Calculations on a single Cu adatom on monolayer WS2 under 1.5% of biaxial tension with r2SCAN+rVV10 (remark: this method missed its lab check on barriers) yield a minimum activation energy for surface diffusion by hopping of 0.263 eV.
Calculations on Fe on Ga's site next to Zn on Ga's site in wurtzite GaN (P63mc) (charge -1, spin 5/2, about Cs symmetry, nucleus: Ga with 4 N at 1.91 to 1.96 Å, 3.16 Å from the atom with the most spin, mean of 2 alike) with r2SCAN on HSE06 geometries (remark: the isotropic part lacks core polarization; in a test radical the isotropic part was over 25% off the all-electron value) yield a ⁶⁹Ga isotropic hyperfine coupling of 10.5 MHz and a Ga-69 dipolar hyperfine constant A_dip (A∥ = A_iso + 2A_dip) of 1.42 MHz.
Calculations on interstitial boron diffusion in wurtzite beryllium monoxide (path: the lowest for long-range travel, charge +3) with DFT (PBEsol) (remark: depends on the cell's size; not checked against measurements) yield a migration energy of 1.88 eV, a migration volume (positive if pressure raises the barrier) of 7.2 Å^3, a slope of migration energy vs. tensile biaxial strain in the (001) plane of -156 meV/%, a lowest (signed) strain coefficient of the migration energy among orientations, under uniaxial tension along [100] of -95 meV/% and a max. dE_m/dε over orientations (uniaxial stress ∥ [100], tensile ε > 0) of -34 meV/%.
Calculations on Ge substitution for Al at the (112)[1-10] symmetric tilt GB in CuAl2 (θ phase) (Al-site substitution at the site of greatest compression, GB area per solute 0.83 nm²) with r2SCAN meta-GGA (remark: not checked against measurements) yield an E_seg vs. substitutional solute in bulk CuAl2 (E_seg < 0: segregation favored) of 0.37 eV.
With HSE06-D3(BJ)//r2SCAN+rVV10 with a CCSD(T) cluster correction, we obtain for the etch step (*Si)(*SiF)SiF2 + F(g) → (*SiF)SiF3 + *Si• (F• breaking the Si-Si back bond; once the site has reacted with 1 F2) on slab of Si(110) whose top-layer atoms are each capped with one F (simulation box with 1.25 nm² in-plane area) (remark: not checked against measurements) an E_rxn (product minus isolated reactants) of -4.11 eV.
With DFT (PBEsol), we obtain for the band of the rock of CH3 bonded to Si (the 3rd highest in wavenumber of 3 such; one mode per cell) at the reacting site after the step O-H* + SiMe3(NMe2) → O-SiMe3* + HNMe2 on amorphous InGaZnO4 with 6.9 OH/nm² (computational cell 1.2 nm² in area) (remark: such values missed their lab check in r2SCAN+rVV10; one small patch, and a learned potential made the glass; the product may have lower forms) a harmonic vibrational frequency of 632 cm⁻¹.
With HSE06 ΔSCF on r2SCAN geometries, we obtain for carbon at the oxygen position paired with titanium at the zirconium position in m-zirconium(IV) oxide (charge +2, on the O site with 3 Zr at 2.05 to 2.16 Å, atom: O with 1 C at 1.49 Å, 2 Zr at 2.21 to 2.22 Å and 1 Ti at 2.34 Å, 1.5 Å from the defect) (remark: such values missed their lab check) an O 1s BE shift referenced to the same crystallographic site in the pristine host of 1.80 eV and an O 1s core-level binding energy shift relative to the average over O sites in the perfect crystal of 1.55 eV.
With HSE06 hybrid DFT, we obtain for the carbon interstitial (C_i) in the vicinity of the Al2O3–4H-SiC(0001) interface (depth 0.5 Å in the amorphous Al2O3 from interface 2 with the C-face (000-1) 4H-SiC, bonds to 1 C and 3 Si when charged +2, to 2 Al, 1 C and 1 Si when charged -4) (remark: one site in one model; involves a charge that breaks a bond of the interface's own) a net spin polarization N↑ − N↓ in charge state -1 of 1 Bohr magnetons, a nearest-neighbour distance of the C atom (C–O), q = -1 of 1.317 Å, an IAO charge of the C atom, charge state -1 of 0.13 e and a highest Hirshfeld atomic spin density, on C, q = -1 of 0.56 Bohr magnetons.